[r2SCAN] Al9Ni2Ca (#191): interband ε_2 averaged over 800–2500 nm = 34
[HSE06] ordered W0.75Mo0.25SeS (#156): theoretical energy gap = 0.84 eV
[r2SCAN] Sc4CSb2 (I4/mmm): imaginary dielectric function ε_2 (interband only) at 0.5 eV = 32, imaginary dielectric function ε_2 (interband only) at 0.75 eV = 29, imaginary dielectric function ε_2 (interband only) at 1 eV = 22, imaginary dielectric function ε_2 (interband only) at 1.25 eV = 14, imaginary dielectric function ε_2 (interband only) at 1.5 eV = 7.2, imaginary dielectric function ε_2 (interband only) at 2 eV = 8.2
[r2SCAN+rVV10] Rb8Br5Cl3 (R-3m): Rb 4p electron count per atom (filled states) = 6.0, centroid of the occupied Rb 4p PDOS (E_VBM = 0) = -8.63 eV, Br 4p electron count per atom (filled states) = 5.8, centroid of the occupied Br 4p PDOS (E_VBM = 0) = -0.33 eV, Cl 3p electron count per atom (filled states) = 5.8, centroid of the occupied Cl 3p PDOS (E_VBM = 0) = -0.76 eV
[r2SCAN] SrFeAl3 (Pm-3m): g(E_F) = 0.20 per eV per atom
[r2SCAN] In2Mg5Ba (#71): average partial charge on barium by Bader partitioning = 1.19 e, average partial charge on magnesium by Bader partitioning = 1.01 e, average partial charge on indium by Bader partitioning = -3.11 e
[r2SCAN] Nb3AsS3 (#176): imaginary dielectric function ε_2 (interband only) at 3 eV = 9.7, imaginary dielectric function ε_2 (interband only) at 5 eV = 9.2
[r2SCAN+rVV10] Sc2CaTe4 (#74): conduction-band effective mass along b = 0.29 m_e, electron effective mass along a = 0.36 m_e, electron effective mass along the c axis = 2.0 m_e
[r2SCAN+U] Mn2ZnBa6Cl6F12 (#147): atomic volume = 19.1 Å³ per atom
[r2SCAN+rVV10] BaLa3S4 (P63/mmc): bare Drude plasma energy = 3.79 eV, minimum principal-axis bare plasma energy ħω_p,min = 2.92 eV, lowest plasmon excitation energy = 2.04 eV, optical transparency window width ΔE above the plasmon = 0.00 eV, quasi-static Q_LSPR (−ε_1/ε_2) at 633 nm = 0.60, percentage of solar radiation absorbed by an opaque slab = 47 %
[r2SCAN+U] AlMnSr2O6 (#225): PDOS(E_F) of strontium 4d orbitals per eV per atom of Sr = 0.029, PDOS(E_F) of manganese 3d orbitals per eV per atom of Mn = 0.012, PDOS(E_F) of aluminum 3p orbitals per eV per atom of Al = 0.008, PDOS(E_F) of oxygen 2p orbitals per eV per atom of O = 0.38
[r2SCAN+rVV10] C20H40Cl2CoN8O6 (#2): μ_Co = 2.60 Bohr magnetons
[HSE06] C11H7NO6 (#2): theoretical energy gap = 2.93 eV
[r2SCAN] Sn2Ni2Zr (#129): reflectance (λ = 450 nm) = 53 %, reflectance (λ = 550 nm) = 52 %, reflectance (λ = 633 nm) = 50 %, reflectance (λ = 650 nm) = 50 %
[r2SCAN] Sn2InPt2PdY3 (#38): Pd–Sn nearest-neighbor distance = 2.75 Å, Pd–In nearest-neighbor distance = 2.80 Å, Pt–Sn nearest-neighbor distance = 2.86 Å, Y–Pt nearest-neighbor distance = 3.00 Å
[r2SCAN] Pt2SrSi (#180): reflectance (λ = 450 nm) = 44 %, reflectance (λ = 550 nm) = 40 %, reflectance (λ = 633 nm) = 38 %, reflectance (λ = 650 nm) = 39 %
[r2SCAN+rVV10] Ce4SbTe3 (I4/mmm): absolute value of the spin moment μ_S at the Ce site (SOC included) = 1.11 Bohr magnetons, total spin magnetization with SOC = 4.81 μB per formula unit
[r2SCAN+rVV10] C12H4B2Br2Cl4 (#15): C–H nearest-neighbor distance = 1.08 Å, NN C–C separation = 1.39 Å, C–B nearest-neighbor distance = 1.55 Å, C–Cl nearest-neighbor distance = 1.71 Å, B–Br nearest-neighbor distance = 1.93 Å
[r2SCAN] Hf2La2O5S2 (#139): VB1–VB2 splitting = 0.00 eV
[r2SCAN] Au2Ho7Te2 (#12): L* value = 72, CIELAB red-green coordinate a* = 2, b* value = 11, C* (CIELAB color) = 11
[r2SCAN shifted to the HSE06 gap] EuVO4 (I41/amd): refractive index at 589 nm (E ⊥ c) = 1.94, refractive index for 589 nm light polarised parallel to the c-axis = 2.13
[r2SCAN+rVV10] UCoCsS3 (#63): absolute value of the nuclear quadrupole coupling constant of cobalt = 46.7 MHz, frequency of the uppermost Co NQR line = 9.81 MHz
[r2SCAN] RhNbBaAs2 (#119): average atomic basin volume of barium from Bader analysis = 26.8 Å^3, average atomic basin volume of niobium from Bader analysis = 15.4 Å^3, average atomic basin volume of rhodium from Bader analysis = 20.7 Å^3, average atomic basin volume of arsenic from Bader analysis = 25.7 Å^3
[r2SCAN] LaSrON (#123): bulk modulus = 112 GPa